{"formula": "cubic Co", "sg": "Fm-3m", "case": "vacancy-trapped bromine, ferromagnetic phase, 12 Co in the first coordination shell of Br", "xc": "RPBE", "ħω_min of the three Br normal modes (frozen host) [meV]": 11, "energy quantum of the second-highest of the three localised bromine vibrations with the host held fixed [meV]": 11, "ħω_max of the three Br modes (fixed host) [meV]": 11}